Computed values

With r2SCAN meta-GGA, we obtain for a (11-20) slab of Nb4AlGeC2 (P-6m2) (t_film = 7.9 Å) a surface energy σ of 2.48 J/m^2.

With r2SCAN+rVV10, we obtain for Ta3V8Au (P3m1) a density of states N(E) averaged over approximately E_F ± 0.4 eV of 0.944 states/eV per atom.

Calculations on the (110) surface of Hf3MnN (Cmcm) (6.2 Å film) with r2SCAN meta-GGA (remark: doubtful) yield a mean nearest-neighbour distance of 2.270 Å, a film thickness measured between the outermost atomic centers of 5.476 Å and a minimum interatomic distance of 2.099 Å.

Calculations on Lu5Ge3C (P6_3/mcm) with r2SCAN meta-GGA yield an a-axis lattice constant of 8.233 Å and a lattice constant c of 6.283 Å.